{"compound": "monoclinic HfO2", "system": "Mg_Hf–Vac_O, 0 charge state, on the oxygen site with 3 hafnium neighbors between 2.04 and 2.14 Å", "method": "r2SCAN", "remark": "such values missed their lab check", "initial-state ΔBE(O 1s) vs. defect-free crystal (single atom at r = 2.0 Å from defect center) [eV]": -0.16, "initial-state ΔBE(O 1s) vs. defect-free crystal (single atom at r = 2.1 Å from defect center) [eV]": -0.58, "initial-state ΔBE(O 1s) vs. defect-free crystal (single atom at r = 2.3 Å from defect center) [eV]": -0.46, "initial-state ΔBE(O 1s) vs. defect-free crystal (single atom at r = 2.4 Å from defect center) [eV]": -0.39, "oxygen 1s initial-state core-level shift (CLS) in binding energy with respect to the pristine crystal, for the one atom with the lower value among 2 inequivalent types 3.0 Å from the center of the defect [eV]": -0.51, "initial-state O 1s core-level shift (CLS, binding-energy scale) from pristine bulk for one atom in the shell 3.0 Å from the defect center, higher in value of the shell's 2 site classes [eV]": 0.27}
{"compound": "ordered Hf0.5Zr0.5O2", "space_group": "#7", "system": "Al_Zr–H_i, defect with net charge -2 in the polar orthorhombic polymorph, (001) planes occupied alternately by hafnium and zirconium", "method": "r2SCAN", "remark": "such values missed their lab check", "initial-state ΔBE(O 1s) vs. defect-free crystal (single atom at r = 1.4 Å from defect center) [eV]": -0.47, "initial-state ΔBE(O 1s) vs. defect-free crystal (single atom at r = 1.7 Å from defect center) [eV]": -0.29, "initial-state ΔBE(O 1s) vs. defect-free crystal (single atom at r = 2.3 Å from defect center) [eV]": -0.77, "initial-state ΔBE(O 1s) vs. defect-free crystal (single atom at r = 2.4 Å from defect center) [eV]": -0.10, "initial-state ΔBE(O 1s) vs. defect-free crystal (single atom at r = 2.6 Å from defect center) [eV]": -0.37, "oxygen 1s initial-state core-level shift (CLS) in binding energy with respect to the pristine crystal, for the one atom with the lower value among 2 inequivalent types 3.1 Å from the center of the defect [eV]": -0.61}
{"compound": "α-quartz SiO2", "system": "Hf_Si–Vac_O, charge state 0", "method": "r2SCAN", "remark": "such values missed their lab check", "oxygen 1s initial-state core-level shift (CLS) in binding energy with respect to the pristine crystal, for the one atom with the lower value among 2 inequivalent types 2.2 Å from the center of the defect [eV]": -0.18, "initial-state O 1s core-level shift (CLS, binding-energy scale) from pristine bulk for one atom in the shell 2.2 Å from the defect center, higher in value of the shell's 2 site classes [eV]": -0.11, "initial-state ΔBE(O 1s) vs. defect-free crystal (single atom at r = 2.3 Å from defect center) [eV]": -0.21, "initial-state ΔBE(O 1s) vs. defect-free crystal (single atom at r = 3.0 Å from defect center) [eV]": -0.33, "initial-state ΔBE(O 1s) vs. defect-free crystal (single atom at r = 3.2 Å from defect center) [eV]": -0.32, "oxygen 1s initial-state core-level shift (CLS) in binding energy with respect to the pristine crystal, for the one atom with the lower value among 2 inequivalent types 3.3 Å from the center of the defect [eV]": -0.27}
{"compound": "bixbyite In2O3", "space_group": "#206", "system": "C_O–Vac_O, charge state 0", "method": "r2SCAN", "remark": "such values missed their lab check", "initial-state ΔBE(O 1s) vs. defect-free crystal (single atom at r = 2.8 Å from defect center) [eV]": 0.28, "initial-state ΔBE(O 1s) vs. defect-free crystal (single atom at r = 2.9 Å from defect center) [eV]": -0.47, "oxygen 1s initial-state core-level shift (CLS) in binding energy with respect to the pristine crystal, for the one atom with the lower value among 2 inequivalent types 3.1 Å from the center of the defect [eV]": -0.58, "initial-state O 1s core-level shift (CLS, binding-energy scale) from pristine bulk for one atom in the shell 3.1 Å from the defect center, higher in value of the shell's 2 site classes [eV]": 0.39, "initial-state ΔBE(O 1s) vs. defect-free crystal (single atom at r = 3.2 Å from defect center) [eV]": -0.45, "initial-state ΔBE(O 1s) vs. defect-free crystal (single atom at r = 3.3 Å from defect center) [eV]": 0.28}